Computed values

Crystal; Space group; Case; Functional; Remark; Result
Hf2N4NbTi (1 0 0); I-4m2; 8.8 Å slab; PBEsol; -; D(E) averaged from about 0.2 eV below to about 0.2 eV above EF 0.437 states/eV per atom
Y2ZrZn3; P-3m1; (10-10) surface, 16.8 Å film; r²SCAN; -; D(E) averaged from about 0.2 eV below to about 0.2 eV above EF 0.920 states/eV per atom
CoFePt2 (1 0 0); I4/mmm; 9.4 Å slab; r²SCAN; -; "D(E) averaged from about 0.2 eV below to about 0.2 eV above EF 0.629 states/eV per atom; near-EF spin polarization -41.39 %; maximum spin magnetic moment on a single atom 3.378 μB"
vanadium(II) sulfide (VS); Pnma; (0 1 0) face, 6.3 Å slab; r²SCAN; -; D(E) averaged from about 0.2 eV below to about 0.2 eV above EF 0.943 states/eV per atom
Fe5Pt3PdNi; P4mm; (110) surface, 3.8 Å film; PBEsol; doubtful; D(E) averaged from about 0.2 eV below to about 0.2 eV above EF 1.030 states/eV per atom
AlGa2LaPt (1 0 0); Imm2; 12.8 Å slab; rev-vdW-DF2; -; D(E) averaged from about 0.2 eV below to about 0.2 eV above EF 0.584 states/eV per atom
AlLaZn (1 0 0); Imm2; 9.2 Å slab; HSE06; -; D(E) averaged from about 0.2 eV below to about 0.2 eV above EF 0.527 states/eV per atom
Ti3WNi2; P4/mmm; (110) surface, 8.7 Å film; SOGGA; -; D(E) averaged from about 0.2 eV below to about 0.2 eV above EF 1.392 states/eV per atom
Bi2In6Ni; P-62m; -; N12; doubtful; D(E) averaged from about 0.2 eV below to about 0.2 eV above EF 0.423 states/eV per atom
Ru2Ta3W; -; (101)-oriented film, ~9 Å slab cut parallel to {310} of the cubic parent structure, with Cu occupying the outermost Ru sites; PBEsol; -; D(E) averaged from about 0.2 eV below to about 0.2 eV above EF 0.833 states/eV per atom
GaInLaY (1 1 0); P4mm; 13.0 Å slab; PBEsol; -; D(E) averaged from about 0.2 eV below to about 0.2 eV above EF 0.765 states/eV per atom
Ba3In4Sr2 (10-11); P-3m1; 18.4 Å slab; r²SCAN; -; D(E) averaged from about 0.2 eV below to about 0.2 eV above EF 0.680 states/eV per atom
Co2Fe3Mn2; -; (110)-oriented film, thickness ≈ 11 Å, indices referred to the ordered cell; r²SCAN; doubtful: the cell isn't fully relaxed; "D(E) averaged from about 0.2 eV below to about 0.2 eV above EF 0.665 states/eV per atom; near-EF spin polarization -29.94 %; maximum spin magnetic moment on a single atom 3.782 μB"
V2Sn; I4/mmm; -; HSE06; -; "D(E) averaged from about 0.2 eV below to about 0.2 eV above EF 0.474 states/eV per atom; average Fermi velocity 4.171 10⁵ m/s"
Ni3Rh; Pm-3m; -; r²SCAN; -; "D(E) averaged from about 0.2 eV below to about 0.2 eV above EF 1.224 states/eV per atom; average Fermi velocity 3.011 10⁵ m/s; near-EF spin polarization -68.31 %; maximum spin magnetic moment on a single atom 0.874 μB"
Sc3SiTe2; C2/m; (010) surface, 18.0 Å film; HSE12; -; D(E) averaged from about 0.2 eV below to about 0.2 eV above EF 0.315 states/eV per atom